First-principles data

r²SCAN run on Ti3Pt2Au intermetallic [P4/mmm] finished: stiffness matrix element C11 = 322 GPa, stiffness matrix element C12 = 86.9 GPa, stiffness matrix element C13 = 144 GPa, stiffness matrix element C33 = 295 GPa, stiffness matrix element C44 = 103 GPa, stiffness matrix element C66 = 44.3 GPa